Calculated properties

[GGA-PBEsol] Cs2ZrClBr5 [I4mm]: bulk modulus B = 11 GPa
[GGA-PBEsol] FeAu5 [C2/m, No. 12]: net magnetization = 0.51 Bohr magnetons per atom